Calculated properties

Crystal	Space group	Case	Functional	Remark	Result
the gas-phase ligand exchange Ru(Me-amd)2(CO)2 + BH3 → RuH(Me-amd)(CO)2 + BH2N(C(CH3)(NCH3))(CH3)	-	Me-amd: N,N'-dimethylacetamidinate	ωB97X-D3(BJ)	-	Ru–N bond distance (reacting bond, first reactant) 2.09 Å; BO_Mayer(Ru–N) of the reacting bond in reactant 1 1.02; Ru partial charge in the first reactant (Hirshfeld scheme) 0.42 e; separation between the B and H atoms of the second reactant's reacting bond 1.20 Å; Mayer bond index for the B-H bond that reacts in the second reactant 0.98; Hirshfeld charge on B in the second reactant 0.18 e
gas-phase ion-pair formation e⁻ + WOCl4(OMe2) → WOCl4⁻ + Me2O⁺ + e⁻	-	-	r2SCAN-D4//ωB97X-D3(BJ)	not checked against measurements	0 K thermochemical threshold energy 6.77 eV
the reaction SiH2Cl2(g) → 1/2 Si(s) + 1/2 SiCl4(g) + H2(g)	-	-	rev-vdW-DF2	not checked against measurements	E_elec(products) − E_elec(reactants) -0.11 eV; reaction free energy at 200 °C with each gas at 1 bar -0.29 eV; reaction free energy at 300 °C with each gas at 1 bar -0.31 eV; reaction free energy at 400 °C with each gas at 1 bar -0.35 eV
N vacancy with added 2 H near the interface of Si3N4 on Si(001)	-	0.1 Å into the Si from interface 1	HSE06	one site in one model; this method missed its lab check	trap energy E_T − E_V for the +1/0 transition, referenced to the Si valence band 0.49 eV
amorphous gallium zinc oxide with an atomic Ga:Zn ratio of 1:2	-	Zn atom (neighbours O at 1.93, 1.95, 2.00 and 2.09 Å; nearest metal Zn at 2.91 Å; 2.7 Å from the defect) at interstitial H (charge 0; as H on metal; nearest metals Zn at 1.6 Å, Zn at 1.7 Å, Ga at 2.6 Å, Zn at 2.7 Å and Zn at 2.9 Å)	HSE06 on r2SCAN geometries	a learned potential made the glass; the structure isn't a minimum in HSE06; this form is never the stable one in HSE06	s contribution to the local spin moment in the PAW sphere -0.003 electrons; p-projected spin density integrated over the atomic PAW sphere -0.004 electrons; d-projected spin population within the atomic PAW sphere 0.005 electrons
a-In–Ga–Zn–O with cation ratio In:Ga:Zn = 1:3:6	-	O atom (neighbours Ga at 1.84 Å (which has 4 O), Zn at 1.94 Å (5 O), Zn at 2.31 Å (5 O), In at 2.34 Å (6 O)), defect-free, quenched sample 1, 1 eV broadening, energy scale calibrated to ZnO's measured peak	r2SCAN with a full core hole	not checked against measurements; a learned potential made the glass	maximum cross-section σ_max of the 1st of 5 O K-edge absorption peaks 1.01 Mb; O K-edge XANES peak height (absolute cross section, 2nd of 5 peaks) 0.87 Mb; O K-edge XANES peak cross-section (peak 3 of 5) 0.69 Mb; peak absorption cross section σ_peak at the oxygen K edge (4th peak out of 5) 0.68 Mb; peak absorption cross section σ_peak at the oxygen K edge (5th peak out of 5) 0.46 Mb
Mo	Im-3m	suspended (111)-oriented film, 1.18 nm in thickness,, 13 atomic layers	r2SCAN	this method missed its lab check on elements' work functions	work function 3.90 eV
GaAs	F-43m	in tension along [221], other stresses relaxed	r2SCAN	-	length of the most stretched Ga–As bond at 12.5% tensile strain 2.663 Å; length of the most stretched Ga–As bond at 15% tensile strain 2.723 Å; length of the most stretched Ga–As bond at 17.5% tensile strain 2.800 Å; length of the most stretched Ga–As bond at 20% tensile strain 2.898 Å